Cu12Zn3Si [P4/mmm] / r²SCAN / field gradient Vzz (Si) 0.08 ×10²¹ V/m² / field gradient's asymmetry (Si) 0.00
Co2Sn5 [C2/c] / r²SCAN / field gradient Vzz (Co) 3.28 ×10²¹ V/m² / field gradient's asymmetry (Co) 0.20 / quadrupole coupling size (Co) 33.3 MHz / highest NQR line (Co) 7.10 MHz